Simulation summary

1. the reaction Ti(NH2)Cp2* + H* → Ti(NH2)(Cp)* + CpH* on N/Ti-terminated TiN(100): r2SCAN+rVV10//rev-vdW-DF2 (remark: this method puts whole depositions too far uphill) reaction energy with each species adsorbed separately 0.51 eV
2. the reaction AlH(CH3)2* → Al(CH3)2* + H* on Al/Ni-terminated NiAl(110) precovered with 5.3 CH3 per nm², 0.94 nm² cell: rev-vdW-DF2 (remark: this method puts whole depositions too far uphill) reaction energy with each species adsorbed separately -0.03 eV
3. monoclinic HfO2(-111) hydroxylated to 2.3 terminal OH/nm² and 2.3 bridging OH/nm², with 2.3 H2O/nm², reaction O-H* + SiCl4 → O-SiCl3* + HCl (first ligand exchange), 1.31 nm² cell: HSE06-D3(BJ)//r2SCAN+rVV10 (remark: not checked against measurements) ΔE from infinitely separated reactants to infinitely separated products for the best of the sites tested -0.97 eV
4. bare wz-ZnO(10-10), etch step (*Br)2(*O)2(*OH)Zn → the surface without it + ZnBr2(g) (ZnBr2 leaving; once the site has reacted with 2 HBr), 1.34 nm² cell: HSE06-D3(BJ)//r2SCAN+rVV10 (remark: not checked against measurements) E_rxn to the isolated products 3.21 eV, desorption energy (E_des) of the gas-phase product 3.05 eV
5. amorphous Zn2SiO4, reaction Si-O + CH3OH → Si-OCH3 + H-O of one molecule with one Si-O bond, at one 1.58 Å bond picked for a low transition state, with the attacked Si bonded to 4 O, and the leaving O to 1 Si and 1 Zn at an angle of 136° to the bond: PBE0-D3(BJ) on r2SCAN+rVV10 geometries (remark: the same calculation in r2SCAN+rVV10 missed its lab check on reaction energies; a learned potential made the glass; other bonds change too; the search is unsure in glasses with a metal; the attacked bond doesn't fully break; counted from a lower form of the glass) E(product) − E(empty glass) − E(free molecule) 0.05 eV
6. the reaction Ni(Me-amd)* → Ni* + Me-amd* on Ni/Si-terminated NiSi(010) (axes b < a < c), Me-amd: N,N'-dimethylacetamidinate: RPBE//rev-vdW-DF2 (remark: this method puts whole depositions too far uphill) reaction energy with each species adsorbed separately -0.30 eV
7. H-terminated Si(111) with one H per top-layer Si atom, etch step (*Si)SiF3 + F(g) → *Si• + SiF4(g) (F• breaking the last Si-Si back bond), 1.15 nm² cell: HSE06-D3(BJ)//r2SCAN+rVV10 with a ωB97M-V cluster correction (remark: not checked against measurements) ΔE (separated reactants → separated products) -3.62 eV
8. a-GeSe, reaction Ge-Ge + HCl → Ge-Cl + H-Ge of one molecule with one Ge-Ge bond, at one 2.5 Å bond picked as typical, with the attacked Ge bonded to 3 Se and 1 Ge, and the leaving Ge to 4 Ge at angles of 82°, 107° and 112° to the bond: rev-vdW-DF2 on r2SCAN+rVV10 geometries (remark: the same calculation in r2SCAN+rVV10 missed its lab check on reaction energies; a learned potential made the glass) E(product) − E(empty glass) − E(free molecule) 0.27 eV
9. MoSi2(110) surface step CH3NH(a) → CH2NH(a) + H(a) (tetragonal phase, Mo/Si-terminated): r2SCAN+rVV10//rev-vdW-DF2 (remark: not checked against measurements) reaction energy with each species adsorbed separately -0.11 eV
10. step in which adsorbed RuCl4 and adsorbed AlCl3 react to give adsorbed AlCl4 and adsorbed RuCl3 on Al/Ru-terminated RuAl(110): r2SCAN+rVV10//rev-vdW-DF2 (remark: this method puts whole depositions too far uphill; the slab's lower magnetic state isn't used) reaction energy with each species adsorbed separately 0.97 eV
11. the reaction Co(CH2CHCH2)(CO)3* + H* → Co(CO)3* + CH3CHCH2* on Co(0001): RPBE//rev-vdW-DF2 (remark: this method puts whole depositions too far uphill; a ligand is bound by another atom than usual) reaction energy with each species adsorbed separately -0.39 eV
12. the reaction SiClOCH(CH3)2* → SiOCH(CH3)2* + Cl* on Si/Ti-terminated C54-TiSi2(131) (axes a < b < c): r2SCAN+rVV10//rev-vdW-DF2 (remark: not checked against measurements) reaction energy with each species adsorbed separately -0.42 eV
13. otherwise H-covered 4H-SiC(11-20), reaction F* + H* → HF(g) (recombinative desorption) at two bonded surface atoms (Si-F and C-H), 1.07 nm² cell: RPBE//r2SCAN+rVV10 (remark: not checked against measurements) ΔE_rxn (to separated products) 3.84 eV, reaction energy to the adsorbed products, before desorption 3.45 eV, desorption energy E_des of the gaseous product 0.38 eV
14. SiH2I2* dissociation to SiHI2* + H* on the Si-terminated (011) surface of MnP-type RhSi, axes ordered b < a < c, with a precoverage of 12.6 Si per nm², 1.58 nm² cell: rev-vdW-DF2 (remark: not checked against measurements; the search may have missed a lower arrangement of the layer) reaction energy with each species adsorbed separately -0.80 eV
15. formation of CH2OH* and H* from CH3OH* on the Ru(10-15) slab with Cp preadsorbed at a surface density of 1.8 nm⁻², 1.69 nm² cell: optB88-vdW//rev-vdW-DF2 (remark: not checked against measurements) reaction energy with each species adsorbed separately -0.14 eV
16. Hf(NH)Br3* → Hf(HBr)NBr2* on Hf/N-terminated HfN(100): r2SCAN+rVV10//rev-vdW-DF2 (remark: this method puts whole depositions too far uphill) reaction energy with each species adsorbed separately 3.31 eV
17. SiClF3_ads → SiClF2_ads + F_ads on silicon-terminated Mo5Si3(110): r2SCAN+rVV10//rev-vdW-DF2 (remark: not checked against measurements) reaction energy with each species adsorbed separately -0.48 eV
18. a-Nb2O5, reaction Nb-O + NH3 → Nb-NH2 + H-O of one molecule with one Nb-O bond, at one 3.39 Å bond picked for a low transition state, with the attacked Nb bonded to 5 O, and the leaving O to 2 Nb at angles of 113° and 134° to the bond: rev-vdW-DF2 on r2SCAN+rVV10 geometries (remark: the same calculation in r2SCAN+rVV10 missed its lab check on reaction energies; a learned potential made the glass; other bonds change too; the search is unsure in glasses with a metal; the attacked bond doesn't fully break; counted from a lower form of the glass) E(product) − E(empty glass) − E(free molecule) -0.41 eV
19. Cu(CH3CH(CH3)NC(CH3)NC(CH3)CH3)(ads) → Cu(ads) + CH3CH(CH3)NC(CH3)NC(CH3)CH3(ads) on θ-CuAl2(101) (Al/Cu-terminated): RPBE//rev-vdW-DF2 (remark: this method puts whole depositions too far uphill) reaction energy with each species adsorbed separately -0.12 eV
20. elementary step CH3OH* → CH2OH* + H* on CH2CHCH2-covered Ir(111) with 2.9 preadsorbed CH2CHCH2 per nm², 1.03 nm² cell: RPBE//rev-vdW-DF2 (remark: not checked against measurements) reaction energy with each species adsorbed separately 0.65 eV
21. CHOH(ads) → HCO(ads) + H(ads) on HfSi(210) (Si termination, b < c < a setting): optB88-vdW//rev-vdW-DF2 (remark: not checked against measurements) reaction energy with each species adsorbed separately -0.51 eV
22. Mo(NH3)I2* → Mo(NH2)(HI)I* on the Mo/N-terminated β-Mo2N(001) surface: r2SCAN+rVV10//rev-vdW-DF2 (remark: this method puts whole depositions too far uphill) reaction energy with each species adsorbed separately 1.41 eV
23. elementary step NH3* → NH2* + H* on NH-covered Rh(211) with 9.4 preadsorbed NH per nm², 1.07 nm² cell: RPBE//rev-vdW-DF2 (remark: not checked against measurements) reaction energy with each species adsorbed separately 0.55 eV
24. Si0.5Ge0.5(100)(2×1) with two Cl per dimer (one on each atom), etch step (*Si)SiCl3 → *SiCl + SiCl2(g) (SiCl2 leaving; once the site has reacted with 2 Cl2), at the Si that starts bonded to Cl at 2.05, Cl at 2.05, Cl at 2.06 and Si at 2.46 Å, whose 2.06 Å bond breaks, whose 2.46 Å bond breaks, 1.22 nm² cell: HSE06-D3(BJ)//r2SCAN+rVV10 (remark: not checked against measurements; includes the strain of a crowded layer; may include the relief of strain in an etched pit; one random arrangement of the alloy) reaction energy to the adsorbed products, before desorption 0.69 eV
25. reaction ZrCpCl3* + SiCl3* → ZrCpCl2* + SiCl4* on Si-terminated ZrSi2(021) (axes c < a < b): optB88-vdW//rev-vdW-DF2 (remark: this method puts whole depositions too far uphill) reaction energy with each species adsorbed separately 0.68 eV
26. cleavage of C2H2* to 2 CH* on Al/Co-terminated CoAl(110) at 4.4 AlCl nm⁻² precoverage, 0.91 nm² cell: optB88-vdW//rev-vdW-DF2 (remark: not checked against measurements) reaction energy with each species adsorbed separately 0.45 eV
27. the reaction Al(CH3)3F* → Al(CH3)3* + F* on Al-terminated D023-ZrAl3(110): rev-vdW-DF2 (remark: this method puts whole depositions too far uphill) reaction energy with each species adsorbed separately -0.26 eV
28. SiIOC(CH3)(CHC(CH3)(O))(ads) → acac(ads) + SiI(ads) on CoSi2(110) (Co/Si-terminated), acac: acetylacetonate: RPBE//rev-vdW-DF2 (remark: not checked against measurements) reaction energy with each species adsorbed separately -0.53 eV
29. CH2C(CH)O* → CH2C(C)O* + H* on Al/Cu-terminated η2-CuAl(001) (axes b < c < a): optB88-vdW//rev-vdW-DF2 (remark: not checked against measurements) reaction energy with each species adsorbed separately 0.46 eV
30. (0001)-oriented beta-Si3N4 with surface concentrations of 6.0 NH2/nm2 and 6.0 NH/nm2, reaction N-H* + N-Mg(C5H5)* → (N)2Mg* + CpH (later ligand exchange; following N-H* + MgCp2 → N-Mg(C5H5)* + CpH; the grafted Mg is bonded to one N and two NH2 of the surface), 1.50 nm² cell: r2SCAN+rVV10 (remark: not checked against measurements) ΔE_rxn (to separated products) 1.90 eV, reaction energy to the adsorbed products, before desorption 1.26 eV, desorption energy E_des of the gaseous product 0.64 eV
31. Si3H8* dissociation to SiH3SiH2* and SiH3* on the Si-terminated NiSi2(111) surface at a precoverage of 15.6 Ni nm⁻², 1.15 nm² cell: rev-vdW-DF2 (remark: not checked against measurements; an adsorbate has partly split; it may split as it lands) reaction energy with each species adsorbed separately -1.02 eV
32. CH2N* dissociation to HCN* + H* at the (111) surface of platinum: RPBE//rev-vdW-DF2 (remark: not checked against measurements) reaction energy with each species adsorbed separately 0.01 eV